Simulation summary

[DFT (r2SCAN)] RhCuAl in P3m1, at 9 GPa: unit-cell parameter a = 2.718 Å, unit cell dimension c = 5.972 Å, volumetric mass density = 8.408 g/cc, mean nearest-neighbor separation = 2.490 Å, Rh-site bond length averaged over the 12 nearest neighbours = 2.634 Å